film of cubic Laves phase PrPt2(111) on foordite SnNb2O6(100); r²SCAN+rVV10 with HSE06 band edges (remark: this method failed a lab check: a barrier's change between two metals on one substrate; 4f levels left out); electron barrier: 0.281 eV; hole barrier: 2.20 eV